Computed values

1. SrLa2S2F4 [I4/mmm]: r²SCAN rms displacement of F along c at 298 K 0.095 Å, F RMS displacement ⊥ c at 298 K 0.110 Å
2. Ca2BiCrO6 [Cmc21]: r²SCAN+U rms vibrational amplitude of Ca in the a direction at 298 K 0.093 Å, root-mean-square displacement of calcium atoms along b at 298 K 0.108 Å, rms displacement of Ca along c at 298 K 0.088 Å, rms vibrational amplitude of Bi in the a direction at 298 K 0.091 Å, root-mean-square displacement of bismuth atoms along b at 298 K 0.078 Å, rms displacement of Bi along c at 298 K 0.075 Å
3. vanadium disilicide (VSi2) [Fddd]: r²SCAN rms vibrational amplitude of V in the a direction at 298 K 0.048 Å, root-mean-square displacement of vanadium atoms along b at 298 K 0.054 Å, rms displacement of V along c at 298 K 0.051 Å, rms vibrational amplitude of Si in the a direction at 298 K 0.061 Å, root-mean-square displacement of silicon atoms along b at 298 K 0.070 Å, rms displacement of Si along c at 298 K 0.058 Å
4. SrGaSbO5 [C2/c]: r²SCAN rms vibrational amplitude of Sr in the a direction at 298 K 0.107 Å, root-mean-square displacement of strontium atoms along b at 298 K 0.070 Å, rms displacement of Sr along c at 298 K 0.141 Å, rms vibrational amplitude of Ga in the a direction at 298 K 0.069 Å, root-mean-square displacement of gallium atoms along b at 298 K 0.064 Å, rms displacement of Ga along c at 298 K 0.073 Å
5. Cu4TiTe4 [I-42m]: r²SCAN rms displacement of Cu along c at 298 K 0.114 Å, Cu RMS displacement ⊥ c at 298 K 0.120 Å, rms displacement of Ti along c at 298 K 0.081 Å, Ti RMS displacement ⊥ c at 298 K 0.084 Å, rms displacement of Te along c at 298 K 0.098 Å, Te RMS displacement ⊥ c at 298 K 0.098 Å
6. SrCrTeO6 [P-31c]: r²SCAN rms displacement of Sr along c at 298 K 0.077 Å, Sr RMS displacement ⊥ c at 298 K 0.097 Å, rms displacement of Cr along c at 298 K 0.085 Å, Cr RMS displacement ⊥ c at 298 K 0.069 Å, rms displacement of Te along c at 298 K 0.079 Å, Te RMS displacement ⊥ c at 298 K 0.065 Å
7. Ba2MnHfSe5 [Cmc21]: r²SCAN+rVV10 rms vibrational amplitude of Hf in the a direction at 298 K 0.103 Å, root-mean-square displacement of hafnium atoms along b at 298 K 0.100 Å, rms displacement of Hf along c at 298 K 0.110 Å, rms vibrational amplitude of Se in the a direction at 298 K 0.099 Å, root-mean-square displacement of selenium atoms along b at 298 K 0.105 Å, rms displacement of Se along c at 298 K 0.112 Å
8. monoclinic SiP2O7 [P21/c]: r²SCAN rms vibrational amplitude of Si in the a direction at 298 K 0.056 Å, root-mean-square displacement of silicon atoms along b at 298 K 0.062 Å, rms displacement of Si along c at 298 K 0.058 Å, rms vibrational amplitude of P in the a direction at 298 K 0.056 Å, root-mean-square displacement of phosphorus atoms along b at 298 K 0.055 Å, rms displacement of P along c at 298 K 0.057 Å
9. La3MgAlSe7 [P63]: r²SCAN+rVV10 rms displacement of Se along c at 298 K 0.099 Å, Se RMS displacement ⊥ c at 298 K 0.096 Å
10. MnP-type palladium monogermanide [Pnma]: r²SCAN rms vibrational amplitude of Pd in the a direction at 298 K 0.075 Å, root-mean-square displacement of palladium atoms along b at 298 K 0.089 Å, rms displacement of Pd along c at 298 K 0.076 Å, rms vibrational amplitude of Ge in the a direction at 298 K 0.079 Å, root-mean-square displacement of germanium atoms along b at 298 K 0.079 Å, rms displacement of Ge along c at 298 K 0.079 Å
11. LiMgAsO4 [Pnma]: r²SCAN rms vibrational amplitude of Li in the a direction at 298 K 0.173 Å, root-mean-square displacement of lithium atoms along b at 298 K 0.131 Å, rms displacement of Li along c at 298 K 0.114 Å, rms vibrational amplitude of Mg in the a direction at 298 K 0.074 Å, root-mean-square displacement of magnesium atoms along b at 298 K 0.078 Å, rms displacement of Mg along c at 298 K 0.079 Å
12. CsDyS2 [R-3m]: r²SCAN+rVV10 rms displacement of Cs along c at 298 K 0.112 Å, Cs RMS displacement ⊥ c at 298 K 0.129 Å, rms displacement of Dy along c at 298 K 0.091 Å, Dy RMS displacement ⊥ c at 298 K 0.083 Å, rms displacement of S along c at 298 K 0.092 Å, S RMS displacement ⊥ c at 298 K 0.092 Å